K$_2$Ga$_2$O$_2$TeS [Pmm2, No. 25]
functional: LDA
N(E) within ~0.2 eV of E$_F$: 0.169 states/eV per atom

MoRh [P4/mmm, No. 123], -1.6% biaxial strain in the (001) plane
functional: PBEsol+SOC
N(E) within ~0.2 eV of E$_F$: 0.563 states/eV per atom
average v$_F$: 6.972 10⁵ m/s

MgZnLa$_2$Sn$_2$ [Immm, No. 71]
functional: optB86b-vdW
N(E) within ~0.2 eV of E$_F$: 0.506 states/eV per atom

Mn$_3$FeB$_3$C [Pm, No. 6], +2.4% biaxial strain in the (001) plane
functional: r2SCAN
N(E) within ~0.2 eV of E$_F$: 0.426 states/eV per atom
spin polarisation of the electronic states near the Fermi level: -3.12 %
highest spin magnetic moment among all atomic sites: 2.523 μ_B

Hf$_3$Ti$_2$In$_3$ [Immm, No. 71]
functional: optB88-vdW
N(E) within ~0.2 eV of E$_F$: 0.822 states/eV per atom

Hf2CN [C2/m]
functional: WC
N(E) within ~0.2 eV of E$_F$: 0.228 states/eV per atom

Sc$_3$TiPd$_4$ [I4/mmm, No. 139]
functional: PBEsol
N(E) within ~0.2 eV of E$_F$: 0.941 states/eV per atom

Fe$_6$Co$_2$PdNi [P4mm, No. 99]
functional: rVV10
N(E) within ~0.2 eV of E$_F$: 0.906 states/eV per atom
spin polarisation of the electronic states near the Fermi level: -45.03 %
highest spin magnetic moment among all atomic sites: 2.835 μ_B

Mg$_4$RhHg$_2$Ag [R$\bar{3}$m, No. 166]
functional: PBEsol
N(E) within ~0.2 eV of E$_F$: 0.341 states/eV per atom

Cd$_2$LaRh [Cmcm, No. 63]
functional: LDA (VWN)
N(E) within ~0.2 eV of E$_F$: 0.546 states/eV per atom

Ce$_2$Pt$_4$ZnSn$_3$ [P$\bar{4}$m2, No. 115], -2.25% biaxial strain in the (110) plane
functional: SOGGA11
N(E) within ~0.2 eV of E$_F$: 1.915 states/eV per atom
spin polarisation of the electronic states near the Fermi level: 60.68 %
highest spin magnetic moment among all atomic sites: 0.679 μ_B

Mg$_3$Au$_4$Al [I4/mmm, No. 139]
functional: r2SCAN
N(E) within ~0.2 eV of E$_F$: 0.240 states/eV per atom